At the r2SCAN on r2SCAN+rVV10 geometries level, a C atom (in C12H31N4W; bonded to N and 3 C; one of 2 alike) of reacted W(NtBu)2(NMe2)2 (turned into C12H31N4W (with H from the slab, on O)) on Al2O3 (amorphous, 7.2 surface OH per nm²) (surface coverage 0.45 nm⁻²) (remark: one small patch, and a learned potential made the glass; the surface is metastable, as it has a lower form; other products may be lower) shows a ground-state Bader charge of C of 0.48 e, a q_Bader(C) with the core hole (hole charge included) of -0.65 e and a change in adsorbate Bader electron population from the ground state to the core-hole state (overestimates electron transfer) of 0.08.
According to DD-PBE0, H at an interstitial site in amorphous InGaZnO4 formed by cooling at 3 K/ps (Δμ = 0 relative to ½H2, EF = CBM, sample 1 with 168 atoms) (remark: a learned potential made the glass; the activation energy is too high, to judge by measurements; corrected for the glass's own relaxation) has a combined formation (lowest) and long-range migration energy, E_f + Eb, in the +1 charge state of 0.81 eV.
According to transition-state theory on r2SCAN+rVV10, a single Mo adatom on W(110) with Pb in a quarter of its top layer (remark: not checked against measurements; the adatom is metastable, as it's lower once it enters or rearranges the surface; the added element's arrangement is assumed) has a jump rate per path along the easiest diffusion direction at 25 °C of 7.3e-18 s⁻¹, a jump rate per path along the easiest diffusion direction at 100 °C of 8e-12 s⁻¹, a jump rate per path along the easiest diffusion direction at 250 °C of 6.1e-05 s⁻¹ and a jump rate per path along the easiest diffusion direction at 400 °C of 0.40 s⁻¹.
At the rev-vdW-DF2 + harmonic transition-state theory level, outward N diffusion at Ir(111) (adsorbed nitrogen at 10.3 atoms per nm² (6 per cell), only the most loosely bound atom below the surface, moving from its most favorable site between 2.15 and 4.3 Å deep to the most favorable one at most 2.15 Å deep) (remark: not checked against measurements) shows a base-10 logarithm of the rate constant in s⁻¹ at 200 °C of -1.1, a base-10 logarithm of the rate constant in s⁻¹ at 300 °C of 1.4 and a base-10 logarithm of the rate constant in s⁻¹ at 400 °C of 3.2.
According to r2SCAN+rVV10//rev-vdW-DF2, the elementary step *CH3OH → *CH3O + *H on the Ni/Si-terminated (010) facet of NiSi in the cell setting with b < a < c (remark: not checked against measurements) has a ΔEr (each adsorbed species calculated separately) of -1.08 eV.
At the rev-vdW-DF2 level, the Rh(CO)3/Rh(111) adsorption system shows a q_Bader(ads) of -0.52 e, an adsorption-induced work function change at a coverage of one adsorbate per 1.01 nm² of 0.31 eV and a highest-frequency harmonic mode of the adsorbate of 1818 cm^-1.
According to RPBE, Au-vacancy-assisted migration of Au-site Pt in Au (gold) [Fm-3m, No. 225] (path: the lowest for long-range travel) (remark: a rival form or path lies close; the same calculation in PBEsol missed its lab check) has a pressure derivative of the migration barrier, dE_m/dP of 4.0 Å^3, a rate of change of the diffusion barrier with equibiaxial tensile strain in the (111) plane, lowest value over orientations of -26 meV/%, a dE_m/dε for in-plane biaxial strain, (111) plane (ε > 0 in tension, max. over orientations) of -9 meV/%, a smallest signed change in migration barrier per unit tensile strain over all orientations, uniaxial stress along [100] of -54 meV/% and an upper limit over orientations of the slope of hopping barrier versus tensile strain, uniaxial loading along [100] of 24 meV/%.
At the r²SCAN level, C on Si's site next to interstitial H in beta-Si3N4 [P63/m] (charge -1) (remark: such values missed their lab check) shows a Si 2p binding-energy shift from the defect-free crystal in the initial-state approximation (average of 2 atoms 3.0 Å from the defect center) of -0.26 eV, an initial-state Si 2p core-level binding energy shift relative to the pristine crystal for an atom 3.8 Å from the defect center of -0.37 eV, an initial-state Si 2p core-level binding energy shift relative to the pristine crystal for an atom 3.9 Å from the defect center of -1.54 eV, an initial-state N 1s core-level binding energy shift relative to the pristine crystal for an atom 3.9 Å from the defect center of -0.82 eV, an initial-state N 1s core-level binding energy shift relative to the pristine crystal for an atom 4.0 Å from the defect center of -0.31 eV and an initial-state Si 2p core-level binding energy shift relative to the pristine crystal for an atom 4.0 Å from the defect center of -1.55 eV.
According to harmonic transition-state theory on r2SCAN+rVV10//rev-vdW-DF2, the reaction CO2* → CO* + O* on Al/Ni-terminated NiAl(110) precovered with 8.5 CO per nm² (0.94 nm² cell) (remark: the same calculation in rev-vdW-DF2 missed its lab check on clean surfaces' barriers; the surface itself rearranges) has a log10 kf(200 °C) in s⁻¹ of 1.8, a log10 kf(300 °C) in s⁻¹ of 3.3, a log10 kf(400 °C) in s⁻¹ of 4.4, a log10 kb (s⁻¹ per site, unit coverages) at 300 °C of 0.8 and a log10(sr) at 300 °C, with sr the reactive sticking coefficient without blocking by the layer of -9.0.
According to r²SCAN, wurtzite AlN with Mg on 12.5% of the cation sites and Hf on 12.5% of the cation sites, with the dopants filling adjacent basal planes in turn (stress-free, Al36Mg6Hf6N48 cell) (remark: the same calculation in HSE06 missed its lab check) has a calculated band-gap energy (counting any defect levels) of 2.6 eV.
According to r2SCAN+rVV10, monoclinic P21/c Hf0.5Zr0.5O2 co-doped with Ga (6.25%) and Ta (6.25%) on the cation sublattice (stress-free, Hf14Zr14Ga2Ta2O64 SQS supercell, one configuration) (remark: not checked against measurements) has a Hill-averaged bulk modulus of 189 GPa and a shear modulus (Voigt–Reuss–Hill average) of 91 GPa.
At the ωB97X-D3(BJ) level, gaseous AlMe3(NH3) (name: amminetrimethylaluminium) shows a center-to-ligand Al-C separation of 1.978 Å, a r(Al-N) of 2.081 Å, a C–Al–C valence angle of 117 ° and a θ(C–Al–N) of 100 °.
At the scalar-relativistic r2SCAN level, an isolated system of one neutral germanium atom and one neutral palladium atom (lowest-energy spin-unrestricted solution found) shows a net unpaired electron count at an internuclear distance of 0.3 Å of 2, a net unpaired electron count at an internuclear distance of 0.35 Å of 0.00, a net unpaired electron count at an internuclear distance of 0.4 Å of 0.00, a net unpaired electron count at an internuclear distance of 0.45 Å of 0.00, a net unpaired electron count at an internuclear distance of 0.5 Å of 2 and a net unpaired electron count at an internuclear distance of 0.6 Å of 2.
According to PBE0-D3(BJ), gaseous V(iBu)4 has a permanent electric dipole moment of 0.18 D, a HOMO energy level of -6.08 eV, a calculated H-L gap of 4.28 eV, a ZPVE of 1260.4 kJ mol⁻¹, a standard-state entropy at 298 K of 722 J/(mol K) and a calculated harmonic wavenumber of the strongest IR absorption band of 3112 cm^-1.
According to r2SCAN+rVV10, the etch step (*Si)2(*SiH)Si(OH) + HBr(g) → (*Si)(*SiH)SiBr(OH) + *SiH (HBr breaking the Si-Si back bond) on OH/H-terminated Si(100)-(2×1), one OH and one H per dimer, with the OH groups all on one side of the row (lateral cell area of 1.18 nm²) (remark: not checked against measurements) has an adsorption energy of the reactant in the initial state, negative when bound of -0.51 eV and an energy of the product relative to the separated reactants of -0.63 eV.
At the PBEsol level, Y/F co-substituted polar orthorhombic ZrO2, Y at 12.5% of the cation sublattice and F at 6.25% of the anion sublattice (0 GPa, Zr28Y4O60F4 quasirandom supercell, single configuration, single domain, 1-axis on the long axis, 3-axis on the polarization vector as defined from cubic fluorite) (remark: not checked against measurements) shows an elastic modulus C11 of 346 GPa, an elastic modulus C22 of 355 GPa, an elastic modulus C33 of 349 GPa, an elastic modulus C23 of 125 GPa, an elastic modulus C13 of 111 GPa and an elastic modulus C12 of 139 GPa.
At the HSE06 level, O2 on S's site in free-standing monolayer GaS (remark: a lower bound, as the guest's own compounds aren't counted; not checked against measurements) shows a formation energy of the neutral defect under Ga-rich conditions, with μ_O referenced to O2 gas of -5.13 eV and a formation energy of the neutral defect under S-rich conditions, with μ_O referenced to O2 gas of -3.58 eV.
At the r2SCAN+rVV10 level, monoclinic P21/c HfO2 co-doped with Ba (6.25%) and Mo (6.25%) on the cation sublattice (stress-free, Hf28Ba2Mo2O64 SQS supercell, one configuration) shows a unit-cell angle β of 97.5 ° and a V/N_cation of 35.70 Å^3.
At the HSE06-D3(BJ)//r2SCAN+rVV10 level, the etch reaction BaF2(s) + Hacac(g) → BaF(acac)(g) + HF(g) of periodic bulk crystal of BaF2 [Fm-3m] (remark: only r2SCAN+rVV10 has a lab check's verdict) shows an overall reaction energy per atom removed of 3.71 eV.
According to PBEsol at r2SCAN's lattice, the H_i–V_O complex in HfO2 (hafnium oxide) [Pca21, No. 29] (charge +1, at a 3-fold site of O, C1 symmetry, local vibrational mode: the 3rd highest of 3) (remark: the H fills the vacancy; may lie within the host's longitudinal optical band) has a harmonic vibrational frequency of 767 cm^-1.
At the PBEsol on HSE06 geometries level, interstitial H (charge +1; 0.6 Å into the amorphous SiO2 from the interface at the Si face (0001) of 4H-SiC; nearest its centre are H at 0.0 Å, Si at 1.5 Å and H at 1.9 Å) in a stack of 4H-SiC with SiO2 films on its polar faces (remark: atoms' shifts narrowly missed their lab check; one small model of the interface) shows an initial-state shift in the 1s binding energy of one oxygen atom caused by the defect centered 2.8 Å away of 0.45 eV, an initial-state shift in the 1s binding energy of one oxygen atom caused by the defect centered 2.9 Å away of 0.37 eV, an initial-state shift in the 1s binding energy of one oxygen atom caused by the defect centered 3.0 Å away of 0.46 eV, a mean defect-induced chemical shift of the silicon 2p binding energy (initial state, 2 atoms at 3.2 Å from the defect centre) of 0.31 eV and a mean defect-induced chemical shift of the silicon 2p binding energy (initial state, 2 atoms at 3.3 Å from the defect centre) of 0.54 eV.
At the LDA level, tetragonal P42/nmc ZrO2 with Mg substituting 3.12% of the cation sites and charge-compensating vacancies on 1.56% of the O sites (epitaxially strained to the (001) plane of the polar phase at 0% biaxial strain, in its own lowest-energy orientation, single Zr31MgO63 SQS) (remark: the same calculation in r2SCAN+rVV10 missed its lab check) shows an energy relative to the polar orthorhombic Pca2_1 film of 11.1 meV per formula unit.
According to r2SCAN+rVV10 on rescaled PBEsol geometries, adsorbed atomic O on the (111) surface of Pt [Fm-3m] (unreconstructed, with the B step (close-packed, with a triangular microfacet), on the vicinal (332) surface with terraces 12.8 Å wide, one O per 8.3 Å of step) (remark: not checked against measurements) has an energy gain on moving from the preferred terrace site to the preferred step site (positive if more stable at the step) of 0.23 eV, a step energy change Δβ per unit length (O moved from terrace to step) of -28 meV/Å, a log₁₀ of the step/terrace Boltzmann population ratio per site at 25 °C (lowest-energy site of each, dilute limit) of 3.9, a log₁₀ of the step/terrace Boltzmann population ratio per site at 200 °C (lowest-energy site of each, dilute limit) of 2.5 and a log₁₀ of the step/terrace Boltzmann population ratio per site at 400 °C (lowest-energy site of each, dilute limit) of 1.7.
According to r²SCAN, a Zn atom (bonded to 4 O; 3.46 Å from the defect) at an O vacancy holding one H (charge +1; as H on metal; the missing O was bonded to 2 Ga and 1 Zn; nearest metals Ga at 1.9 Å, Ga at 2.0 Å, Ga at 3.2 Å, Ga at 3.3 Å and Zn at 3.5 Å) in amorphous ternary oxide containing gallium and zinc in a mole ratio of 5 to 1 (remark: not checked against measurements; a learned potential made the glass; without the cell's charged background, about 0.2 eV higher per unit of positive charge; with the core hole its sign may differ) has an initial-state zinc 1s core-electron binding energy minus its mean value in the film without defects of 0.42 eV and a ΔEB(Zn 1s, initial state) with respect to the same site in the defect-free cell of -0.14 eV.
At the rev-vdW-DF2//r2SCAN+rVV10 level, CF3COOH/a-SiO2 with 4.1 surface Si-CH3 groups per nm² (molecular adsorption, coverage 0.69 nm⁻²) (remark: not checked against measurements; one small patch, and a learned potential made the glass) shows an adsorption energy E_ads (negative = exothermic) of -0.60 eV.
At the PBEsol level, a foreign Al atom on the (111) crystal face of Cu (copper) [Fm-3m, No. 225] (surface: unreconstructed (557), step type: A, terrace width: 12.4 Å, step length per Al: 7.6 Å, site: step-attached adatom) shows a height relative to the unrelaxed step edge of -0.13 Å, a signed horizontal distance from the ideal, unrelaxed step edge (downhill positive) of 2.08 Å and a closest Al-Cu contact of 2.44 Å.
According to r²SCAN, an In atom (bonded to 5 O; to 6 O without the defect; 2.50 Å from the defect) at an O vacancy holding one H (charge +1; as H on metal; the missing O was bonded to 3 In and 1 Zn; nearest metals Zn at 1.8 Å, In at 2.2 Å, In at 2.3 Å, In at 2.5 Å and In at 3.6 Å) in amorphous indium gallium zinc oxide with an atomic ratio of In:Ga:Zn = 5:1:3 (remark: not checked against measurements; a learned potential made the glass; without the cell's charged background, about 0.2 eV higher per unit of positive charge; with the core hole its sign may differ) has an initial-state indium 1s core-electron binding energy minus its mean value in the film without defects of 0.62 eV and a ΔEB(In 1s, initial state) with respect to the same site in the defect-free cell of 0.41 eV.
According to scalar-relativistic r2SCAN, an isolated system of one neutral ruthenium atom and one neutral cadmium atom (lowest-energy spin-unrestricted solution found) has a mean-square total spin ⟨S²⟩ at a distance of 0.8 Å of 2.01, a mean-square total spin ⟨S²⟩ at a distance of 0.9 Å of 2.01, a mean-square total spin ⟨S²⟩ at a distance of 1 Å of 2.01, a mean-square total spin ⟨S²⟩ at a distance of 1.1 Å of 2.06, a mean-square total spin ⟨S²⟩ at a distance of 1.2 Å of 0.44 and a mean-square total spin ⟨S²⟩ at a distance of 1.3 Å of 0.00.
According to HSE06 on r2SCAN+rVV10 geometries, Ba-alloyed SrTiO3 perovskite with 1 Ba on the Sr sublattice per 4 formula units ((110)-oriented film under 0% biaxial strain, space group Pm) (remark: not checked against measurements; for one orientation of the dopants) has a calculated band-gap energy of 3.5 eV.
At the r2SCAN on r2SCAN+rVV10 geometries level, an S atom (bonded to 2 Si and Co of the surface) of reacted COS (split into CO (on Co) and S (on Co and Si)) on CoSi2(111) (bare, Si-Co-Si termination) (surface coverage 0.91 nm⁻²) (remark: other products may be lower) shows a ground-state Bader charge of S of -0.98 e, a q_Bader(S) with the core hole (hole charge included) of -0.71 e and a change in adsorbate Bader electron population from the ground state to the core-hole state (overestimates electron transfer) of 0.74.
According to r2SCAN + SOC, LaGeI [P-3m1, No. 164] (geometry optimized at the r²SCAN level) (remark: without dispersion, so weakly bound layers or chains may lie too far apart) has an average Fermi velocity of 5.32 ×10⁵ m/s.
According to HSE06, the H_i–H_i complex in hafnon (hafnium silicate) (charge -1, spin 1/2, about C2 symmetry, nucleus: Hf with 8 O at 2.11 to 2.31 Å, 3.1 Å from the atom with the most spin, mean of 2 alike) (remark: this charge is never the stable one; the isotropic part lacks core polarization) has a smallest-magnitude principal value of the ¹⁷⁷Hf hyperfine tensor of 6.46 MHz, a ¹⁷⁷Hf A-tensor eigenvalue of intermediate magnitude of 6.79 MHz and a hafnium-177 hyperfine interaction tensor eigenvalue farthest from zero of 7.56 MHz.